formula & symmetry & functional & remark & highest zone-center phonon frequency [cm-1] \\
\hline
Ga$_3$Al$_3$P$_2$Bi$_4$ & P3m1 & PET-MAD-S 1.6 (machine-learned potential) & without LO-TO splitting & 400 \\